## cubic CdAuMg2 (110) in Fm-3m, cubic, 4.7 Å slab
MACE-MPA-0 (machine-learned potential) results
surface energy: 0.6 J/m²

## hexagonal CuSc2GeN4 (11-20) in P-6m2, hexagonal, 8.5 Å slab
DFT-PBEsol results
surface energy: 0.9 J/m²

## orthorhombic VTiSi4 (110) in F222, orthorhombic, 4.1 Å slab
PET-OMat-S (machine-learned potential) results
surface energy: 1.7 J/m²

## Mg2ZnO3 in Immm, (010) surface, 8.5 Å film
PW91 results
remark: doubtful: it includes the strain energy of another functional's geometry
surface energy: 0.7 J/m²